Computed values

Within r2SCAN+rVV10, a (001)-oriented freestanding β-Ga₂O₃ (C2/m) film 5 cation layers thick (orientation given in the axes of a 12.2 × 3.0 × 5.8 Å cell, both faces clean) (remark: not checked against measurements) is found to have a spacing between cation layers 2 and 3 (counted from the face with the higher vacuum level) of 2.981 Å.

Within DFT-r2SCAN, V_Zr in zircon-type ZrSiO₄ (total magnetic moment 1 μB for q = -3 and 0 μB for q = -4) (remark: one charge is never the lowest (negative U); such energies were too low in their lab check) is found to have a vertical emission energy if radiative (electron capture at charge -3) of 3.20 eV, a vertical photoionization energy (electron release from charge -4) of 4.56 eV, a vertical emission energy if radiative (hole capture at charge -4) of 0.68 eV and a vertical photoionization energy (hole release from charge -3) of 2.03 eV.

Within rev-vdW-DF2, the reaction SiHCl3* → SiHCl2* + Cl* on Si-terminated TaSi2(10-12) precovered with 7.9 Br per nm² (1.53 nm² cell) (remark: this method missed its lab check on clean surfaces' barriers; the surface itself rearranges; the layer has a lower arrangement that the search missed; the layer rearranges into a higher form than its reference, and a lower one may exist; may include a further rebuilding of the surface; only an estimate, as no saddle converged) is found to have an activation barrier from the adsorbed reactant of 2.47 eV.

Within DFT-HSE06, O interstitial near the m-HfO₂(001)/a-SiO₂ interface (5.2 Å from interface 2 on the a-SiO₂ side, q = +1: 1 O + 2 Si neighbours, q = -2: 2 Si neighbours) (remark: one site in one model; one charge is only metastable; this method missed its lab check; includes rebonding) is found to have a vertical level above valence band of monoclinic HfO2 (charge +1 to 0) of 3.51 eV, a relaxation energy after the vertical transition (charge +1 to 0) of 3.73 eV and a mass-weighted displacement ΔQ between the charge states (+1/0) of 11.6 amu^½ Å.

A C atom (in a molecule with no bond to the surface; bonded to 2 H, C and Ru; one of 2 alike) of intact adsorbed tricarbonyl(2,3-dimethylbutadiene)ruthenium on amorphous Al₂O₃ with 7.2 OH groups/nm² (adsorption density 0.90 nm⁻²) was studied in r2SCAN+rVV10 (remark: one small patch, and a learned potential made the glass; the surface is metastable, as it has a lower form), where its shortest bond length C-H equals 1.08 Å, its longest bond length C-H equals 1.09 Å, its bond length C-C equals 1.44 Å, its bond length C-Ru equals 2.21 Å and its height above the adsorbate-free surface's top heavy atom equals 0.8 Å.

Within harmonic transition-state theory on rev-vdW-DF2, adsorbed HCOOH → adsorbed COOH + adsorbed H on Ru(101̄5) bearing 1.2 adsorbed chd per nm² (1.69 nm² cell, chd: 1,3-cyclohexadiene) (remark: this method missed its lab check on clean surfaces' barriers; the saddle is mainly another motion than the bond's breaking) is found to have a log10 of the forward rate constant in s⁻¹ (200 °C) of 11.8, a log10 of the forward rate constant in s⁻¹ (300 °C) of 12.0, a log10 of the forward rate constant in s⁻¹ (400 °C) of 12.2 and a log10 of the backward rate constant in s⁻¹ (300 °C, per site at unit coverages) of 5.3.

a Pca2_1 Hf₀.₅Zr₀.₅O₂(111) ferroelectric capacitor with Pt(111) electrodes under short-circuit boundary conditions (6 cation planes thick, ordered alloy, fcc Pt strained to fit the film, abrupt single-domain model, polarization counted from cubic fluorite, with 1/2 O removed for each outermost cation at its top interface, polarized toward the top interface, at the interface that the polarization points away from) was studied in r2SCAN+rVV10 (remark: not checked against measurements; an electrode reconstructed), where its distance from the film's outermost cations to the electrode's first plane equals 3.02 Å, its buckling of the electrode's first plane equals 0.14 Å, its Bader charge of the nearer half of the electrode equals 0.37 e/nm², its mean Bader charge of the film's outermost O equals -1.21 e and its greatest height of the film's O beyond its outermost cations equals 1.08 Å.

Sr-Ti codoped zincblende AlN with 8.33% and 8.33% of the cations replaced, respectively (relaxed lattice parameters and positions (zero stress), one Al₄₀Sr₄Ti₄N₄₈ SQS, no configurational averaging) was studied in DFT (LDA) (remark: not checked against measurements), where its energy relative to the wurtzite phase equals 44.8 meV per formula unit.

The band of the rock of CH3 bonded to N (mixed with the antisymmetric N-C stretch of CH3 bonded to N; the lower in wavenumber of 2 such; 3 modes per cell) at the reacting site after the step SiMe3(NMe2) → SiMe3* + NMe2* on bare monoclinic HfO₂ (1̄11) slab (1.3 nm² supercell) was studied in rev-vdW-DF2 (remark: such values missed their lab check in r2SCAN+rVV10; the product may have lower forms), where its harmonic wavenumber (intensity-weighted mean) equals 1091 cm-1.

Within r2SCAN ΔSCF on r2SCAN+rVV10 geometries, a Cl atom (in ClH2Si; bonded to Si) of reacted SiH2Cl2 (split into ClH2Si (on Si) and Cl (on Si)) on bare Si(111), with adatoms and rest atoms (2×2) (adsorption density 0.65 nm⁻²) (remark: its lab check passed, but had no case like this; the real surface's full reconstruction is left out; other products may be lower) is found to have a core-level Cl 2p3/2 binding energy (from the vacuum level of the adsorbate-free surface, calibrated to one measured line) of 204.45 eV.

oxalic acid cleavage of the Zr-O bond in Zr(OH)₃-OZr(OH)₃, a cluster model of ZrO₂, in aqueous solution (3 additional explicit water molecules, 1 M etchant, alternative to the lowest pathway found, incoming group binds to the metal first) was studied in LC-ωPBE-D3(BJ)/SMD//B3LYP-D4 (remark: this method missed its lab check; the vibrations don't confirm a saddle; the metal has fewer neighbors than in many solids, so may react far more easily than its film; the metal may hold too few waters; ωB97M-V's barriers on metals are below measured ones; forms with a further bridge, which can be much lower, were left out), where its Gibbs energy barrier at 25 °C (largest rise from the reactants or any minimum reached first) equals 47.3 kJ/mol.

An O atom (bonded to C and Si, and to Cu of the surface) of intact adsorbed SiPh(OMe)3 on bare Cu(111) surface (adsorption density 0.67 nm⁻²) was studied in PBEsol ΔSCF on r2SCAN+rVV10 geometries (remark: its lab check passed, but had no case like this), where its core-level O 1s binding energy (from the Fermi level, calibrated to one measured line) equals 532.79 eV.

the surface reaction CH₃CH(CH₃)OH_ads → CH₃C(CH₃)OH_ads + H_ads on Mo(110) with 3.6 × 10¹⁴ cm⁻² of preadsorbed PF₃ (1.12 nm² surface supercell) was studied in r2SCAN+rVV10//rev-vdW-DF2 (remark: the same calculation in rev-vdW-DF2 missed its lab check on clean surfaces' barriers), where its activation barrier from the adsorbed reactant equals 0.92 eV and its energy of the transition state less that on the clean surface, both relative to the gas equals -0.27 eV.

Vacancy-mediated Cd diffusion in AuAl₂ (Fm3̄m) (replacing aluminum, with an aluminum-site vacancy as its partner) was studied in DFT-r2SCAN, where its Bader charge of Cd (at the transition state) equals 0.34 e, its magnetic moment of Cd (at the transition state) equals 0 μB, its relaxation volume (at the transition state) equals 8.5 Å³, its shortest Cd-Au distance (at the transition state) equals 2.73 Å and its shortest Cd-Al distance (at the transition state) equals 3.01 Å.

Within binary-encounter-Bethe (BEB) theory on G0W0 levels//ωB97X-D3(BJ), gaseous SiCl3(OSiMe3) (name: trichloro(trimethylsiloxy)silane) (remark: not checked against measurements) is found to have a total electron-impact ionization cross section at 100 eV of 25.5 Å², a total electron-impact ionization cross section at 200 eV of 19.9 Å², a total electron-impact ionization cross section at 500 eV of 11.5 Å² and a total electron-impact ionization cross section at 1000 eV of 6.91 Å².

Within r2SCAN+rVV10, the band of the C-H stretch of CH3 bonded to N (one mode per cell) at the reacting site after the step Hf-O-H* + SiH(NMe2)3 → Hf-O-SiH(NMe2)2* + HNMe2 (earlier: HfCl4 binds at O-H and loses Cl as HCl, then H2O replaces the grafted group's Cl with OH, releasing HCl (three times)) on hydroxylated α-cristobalite SiO₂(101) (single silanols, 4.9 OH/nm²) (1.6 nm² supercell) (remark: the product may have lower forms) is found to have a mean length of the stretching bonds of 1.096 Å and a Cartesian force constant between the bond's two atoms (along the bond) of 29.0 eV/Å².